Simulation summary

## Be₂Cs₂AsP in Cm, monoclinic
HSE06 results
computed band gap: 2.3 eV

## Na2SrZn2O4 in C2/m
HSE06 results
computed band gap: 3.3 eV

## (NH₄)₂C₈O₄F₄ in C2/m, monoclinic
r²SCAN+rVV10 results
computed band gap: 3.3 eV

## PtPd₂Ni₆ in P4₂/mnm, tetragonal
HSE06 results
computed band gap: 0.0 eV

## CoZnF₄ in C2/c, monoclinic
HSE06 results
computed band gap: 4.9 eV

## V₂PaLi₃S₆ in C2/m, monoclinic
HSE06 results
computed band gap: 2.4 eV

## (NH₄)₂C₄O₄ in P2₁/c, monoclinic
HSE06 results
computed band gap: 4.2 eV

## hexagonal Bi2Ge2Te5 in P-3m1
HSE06 results
computed band gap: 0.0 eV